- bare Ir(100), recoil ejection of Ir from the surface, kick along the outward normal to the Ir atom, which has 8 Ir-Ir bonds to the surface and is outermost, 1.18 nm² cell at 0 K, one trajectory after a recoil of 9.032 eV: r2SCAN molecular dynamics backward pull on the Ir atom 17.32 fs into the trajectory 3.24 eV/Å, backward pull on the Ir atom 37.23 fs into the trajectory 2.20 eV/Å, backward pull on the Ir atom 59.12 fs into the trajectory 3.11 eV/Å, backward pull on the Ir atom 79.94 fs into the trajectory 2.91 eV/Å, backward pull on the Ir atom 109.92 fs into the trajectory 2.32 eV/Å, backward pull on the Ir atom 145.58 fs into the trajectory 1.57 eV/Å